{"formula": "bare hexagonal La2O3(0001)", "case": "ordered monolayer of the amine C8H19N (R-NH2 → RNH2*, R = octyl)", "xc": "rev-vdW-DF2", "remark": "not checked against measurements; a small difference, which magnifies errors", "reaction energy per added molecule (on going from 2.99 to 3.74 per nm², negative if favourable) [eV]": -1.4, "reaction energy per added molecule (on going from 3.74 to 4.99 per nm², negative if favourable) [eV]": -0.2}
{"formula": "heavily calcium-doped InP (F-43m, 1.2×10²¹ dopant atoms/cm³ on 6.25% of the indium sites)", "case": "ordered neutral dopants, r2SCAN+rVV10 lattice parameters of the pristine host, spin-orbit coupling neglected", "xc": "r²SCAN", "remark": "not checked against measurements", "Fermi level below the valence band edge (undoped host with as many holes in jellium) [eV]": 0.271}
{"formula": "alpha-CaF2", "case": "O_F-O_F, charge +2, Cs but nearly C2v symmetry, local vibrational mode: the only one, mainly a stretch of O-O", "xc": "HSE06 at r2SCAN's lattice", "harmonic wavenumber [cm-1]": 1684}
{"formula": "wurtzite GaN", "sg": "P63mc", "case": "Be on Ga's site next to a vacancy of N, charge 0, atom: N with 1 Be at 1.70 Å and 3 Ga at 1.95 to 1.97 Å, 1.7 Å from the defect", "xc": "r2SCAN ΔSCF", "remark": "such values missed their lab check", "core-level N 1s binding-energy shift (relative to the perfect crystal) [eV]": -0.23, "initial-state part of the N 1s shift (relative to the perfect crystal) [eV]": -0.31, "final-state (screening) part of the N 1s shift (relative to the perfect crystal) [eV]": 0.08}
{"formula": "NiSi2", "sg": "Fm-3m", "case": "Pd migration by the vacancy mechanism, on Si's site, paired with a vacancy of Si", "xc": "r²SCAN", "remark": "not checked against measurements; a lower, disordered structure isn't counted; activation energies built on it missed their lab check", "migration barrier (in all three dimensions) [eV]": 1.78, "top of the highest hop in which the guest moves (above the lowest guest-vacancy pair) [eV]": 1.78}
{"formula": "reaction Rh(CH2CHCHCH)(Cp)* → Rh(Cp)* + CH2CHCHCH* on Rh(100)", "xc": "optB88-vdW//rev-vdW-DF2", "remark": "the same calculation in rev-vdW-DF2 missed its lab check; an adsorbate's ring lies on the surface, and has nearly left its metal; the barrier may be too low, as DFT didn't follow the whole path", "activation barrier from the adsorbed reactant [eV]": 0.87}
{"formula": "hydroxylated α-Al2O3 (0001) with a bridging OH density of 15.3 nm⁻²", "case": "reaction O-H* + B(OEt)3 → O-B(OEt)2* + EtOH (first ligand exchange), in-plane supercell area of 1.37 nm²", "xc": "r2SCAN+rVV10", "zero-point correction to the activation barrier (from the adsorbed state) [eV]": -0.15, "zero-point correction to the transition-state energy (relative to the separated reactants) [eV]": -0.15, "zero-point correction to the adsorption energy before reaction [eV]": 0.01, "zero-point correction to the reaction energy (from the separated reactants to the separated products) [eV]": -0.04}
{"formula": "amorphous GeSe2", "case": "one HF molecule, at one cell's bottleneck, centred 2.47 Å from the nearest atom of the undisturbed glass, closest contact H to Se 2.36 Å", "xc": "rev-vdW-DF2 on r2SCAN+rVV10 geometries", "remark": "not checked against measurements; a learned potential made the glass; what the saddle joins is unconfirmed; the top is approximate, as no saddle converged", "barrier to permeation (highest point of the easiest path through the glass, relative to the free gas) [eV]": 0.05, "barrier to diffusion (highest point of the easiest path through the glass, relative to the lowest site) [eV]": 0.53}
{"formula": "As1 B1", "sg": "F-43m", "case": "Sb solute atom at an B lattice site, coherent TB on (111),, rotational twin, 0 charge state, energy at its bulk site set to zero", "xc": "HSE06 on r2SCAN geometries (VASP)", "remark": "not checked against measurements", "site energy (1.1 Å from the fault's middle towards the anion face, in hexagonal stacking) [eV]": -0.025, "site energy (1.7 Å from the fault's middle towards the cation face, in cubic stacking) [eV]": -0.423}
{"formula": "gaseous ZnMe(OiPr)", "case": "name: isopropoxo(methyl)zinc", "xc": "binary-encounter-Bethe (BEB) theory on G0W0 levels//ωB97X-D3(BJ)", "remark": "not checked against measurements", "total electron-impact ionization cross section at 10 eV [Å²]": 0.0556, "total electron-impact ionization cross section at 12 eV [Å²]": 0.534, "total electron-impact ionization cross section at 15 eV [Å²]": 2.00, "total electron-impact ionization cross section at 20 eV [Å²]": 5.45, "total electron-impact ionization cross section at 30 eV [Å²]": 10.6, "total electron-impact ionization cross section at 50 eV [Å²]": 15.2}
{"formula": "Ge DB with Ge_2O backbonding near the HfO2/Ge(001) interface", "case": "0.4 Å into the Ge from interface 2, the lower (001) face of Ge against HfO2, total charge 0, reaction: Ge-H + H2O → Ge-OH + H2", "xc": "r²SCAN", "remark": "one path at one site in one model; an end point may not be fully relaxed; may include a change elsewhere in the stack; more than one step, with one saddle converged; the path dips below its start; not checked against measurements", "forward barrier [eV]": 0.13}
{"formula": "alpha-Ge", "case": "V_Ge-O_i, M_tot = 1 μ_B at q = -1, M_tot = 0 μ_B at q = -2", "xc": "DD-r2SCAN", "remark": "such barriers missed their lab check, and real ones can be far lower", "classical capture barrier from the configuration-coordinate curves (electron capture at charge -1) [eV]": 0.00, "Marcus capture barrier (electron capture at charge -1) [eV]": 0.00, "Marcus capture barrier (hole capture at charge -2) [eV]": 0.40}
{"formula": "otherwise hydrogen-covered Si0.75Ge0.25(001)-(2×1) surface, epitaxially strained to the Si lattice parameter (−1.0%)", "case": "reaction Cl* + H* → HCl(g) (recombinative desorption) at neighbouring atoms of two dimers in one row (Si-Cl and Ge-H), A = 2.36 nm² per surface cell", "xc": "rev-vdW-DF2//r2SCAN+rVV10", "remark": "not checked against measurements; one random arrangement of the alloy", "reaction energy (to the separated products) [eV]": 2.77, "reaction energy (to the adsorbed products, before desorption) [eV]": 2.57, "desorption energy of the gaseous product [eV]": 0.20}
{"formula": "a-In–Ga–Zn–O with cation ratio In:Ga:Zn = 2:3:1", "case": "Ga atom (bonded to 5 O; 2.40 Å from the defect) at interstitial H (charge -1; as a hydroxyl; nearest metals Ga at 2.4 Å, Ga at 2.5 Å, In at 2.6 Å, Ga at 2.7 Å and In at 2.9 Å)", "xc": "r²SCAN", "remark": "such values missed their lab check; a learned potential made the glass; it may ionize in a larger cell; metals trap two of the electrons, and in HSE06 such forms are almost never as stable as charge +1", "quadrupole coupling C_Q of ⁷¹Ga [MHz]": -21.4, "field-gradient asymmetry η": 0.42}
{"formula": "gallium zinc oxide (amorphous, 1 Ga per 1 Zn)", "case": "Zn atom (bonded to 4 O; 3.07 Å from the defect) at an O vacancy (charge 0; the missing O was bonded to 2 Ga and 1 Zn; nearest metals Ga at 1.4 Å, Zn at 1.8 Å, Ga at 2.0 Å, Zn at 3.1 Å and Zn at 3.2 Å)", "xc": "HSE06 on r2SCAN geometries", "remark": "such values missed their lab check; a learned potential made the glass", "quadrupole coupling C_Q of ⁶⁷Zn [MHz]": 21.5}
{"formula": "Ga2O3 with an amorphous structure", "case": "Ga atom (bonded to 6 O; 3.90 Å from the defect) at interstitial H (charge -1; as H on metal; nearest metals Ga at 1.5 Å, Ga at 2.6 Å, Ga at 2.6 Å, Ga at 2.7 Å and Ga at 3.4 Å)", "xc": "r²SCAN", "remark": "not checked against measurements; a learned potential made the glass; usually not the lowest form at this charge; without the cell's charged background, about 0.2 eV higher per unit of positive charge; with the core hole its sign may differ", "initial-state Ga 1s binding-energy shift (relative to its element's mean in the defect-free film) [eV]": -0.41, "initial-state Ga 1s binding-energy shift (relative to the same atom without the defect) [eV]": -0.05}
{"formula": "amorphous ZrO2 on amorphous Al2O3", "case": "O atom (bonded to 3 Al at 1.77 to 1.84 Å; 2.6 Å from the defect's centre; 3.8 Å into the amorphous Al2O3 from the other interface) at an O vacancy (charge +2; 5.2 Å into the amorphous Al2O3 from the interface) in a stack", "xc": "HSE06 ΔSCF", "remark": "atoms' shifts narrowly missed their lab check; one small model of the interface; includes a wider rearrangement of the stack", "core-level O 1s binding-energy shift (relative to the same atom without the defect) [eV]": 0.57}
{"formula": "hydrogenated silicon-rich silicon nitride (SRN, a-SiN:H, H atomic fraction 13%) represented by Si52N56H16", "case": "reaction Si-H + NH3 → Si-NH2 + H2 of one molecule with one Si-H bond, at one 1.48 Å bond picked as typical, with the attacked Si bonded to H at 1.48, N at 1.75, N at 1.77 and Si at 2.41 Å, and the leaving H to 1 Si", "xc": "r2SCAN+rVV10", "remark": "barely checked against measurements; the glass is a bond-switching model; other bonds change too; probably about 0.2 eV too low, to judge by coupled cluster on molecules; includes the molecule's move from another atom, where it may react more easily", "activation barrier (from the molecule's lowest state beside the bond) [eV]": 2.07}
{"formula": "alpha-quartz SiO2", "sg": "P3221", "case": "S on O's site next to Zr on Si's site, charge +3, spin 1/2, about C1 symmetry, nucleus: O with 2 Si at 1.59 to 1.64 Å, 3.01 Å from the atom with the most spin", "xc": "HSE", "principal ¹⁷O hyperfine value (smallest in size) [MHz]": -3.87, "principal ¹⁷O hyperfine value (middle in size) [MHz]": -4.05, "principal ¹⁷O hyperfine value (largest in size) [MHz]": -9.48, "core-polarization part of the isotropic ¹⁷O hyperfine coupling [MHz]": 1.11}
{"formula": "gaseous Si(OMe)(OEt)", "case": "name: ethoxo(methoxo)silicon", "xc": "G0W0@ωB97X-D3(BJ)//ωB97X-D3(BJ)", "binding energy of occupied level 1 (counted from the highest, with levels of like energy grouped) [eV]": 9.3, "binding energy of occupied level 2 (counted from the highest, with levels of like energy grouped) [eV]": 10.9, "binding energy of occupied level 3 (counted from the highest, with levels of like energy grouped) [eV]": 11.5, "binding energy of occupied level 4 (counted from the highest, with levels of like energy grouped) [eV]": 11.8, "binding energy of occupied level 5 (counted from the highest, with levels of like energy grouped) [eV]": 12.5, "binding energy of occupied level 6 (counted from the highest, with levels of like energy grouped) [eV]": 13.5}
{"formula": "Ti-substituted Pca2₁ Hf0.25Zr0.75O2, 6.25% of cation sites", "case": "zero stress, single Zr23Hf7Ti2O64 SQS cell, homogeneous polarization switching with polar and spacer layers interchanged", "xc": "HSE06 on r2SCAN+rVV10 geometries", "remark": "another path to the same state is lower", "computed band gap (at the transition state) [eV]": 5.18}
{"formula": "wurtzite ZnO doped with Ce (2.08% of cation sites), charge-compensated by cation vacancies (2.08% of cation sites)", "case": "stress-free, Zn46CeO48 SQS supercell, one configuration", "xc": "LDA", "remark": "not checked against measurements", "static permittivity perpendicular to c (at fixed strain)": 11.16, "static permittivity along c (at fixed strain)": 10.78}
{"formula": "gallium zinc oxide (amorphous, 1 Ga per 5 Zn)", "case": "O atom (neighbours Ga at 1.88 Å (which has 4 O), Zn at 1.94 Å (4 O), Zn at 2.05 Å (4 O), Zn at 2.27 Å (4 O); 2.79 Å from the defect) at an O vacancy (charge +2; the missing O was bonded to 4 Zn; nearest metals Zn at 2.1 Å, Zn at 2.6 Å, Zn at 2.7 Å, Zn at 2.8 Å and Zn at 3.4 Å)", "xc": "HSE06 ΔSCF on r2SCAN geometries", "remark": "not checked against measurements; a learned potential made the glass; without the cell's charged background, about 0.2 eV higher per unit of positive charge", "core-level O 1s binding-energy shift (relative to its element's mean in the defect-free film) [eV]": 0.22}
{"formula": "H_Co in CoSi2(110) (Co/Si-terminated, site depth 3.8 Å)", "case": "H at the vacancy edge, cost of creating the vacancy included", "xc": "BEEF-vdW on rescaled rev-vdW-DF2 geometries", "remark": "the same calculation in rev-vdW-DF2 missed its lab check on pure metals", "substitution energy (H taken from gaseous ½ H2, Co returned to ferromagnetic solid Co) [eV]": 2.51}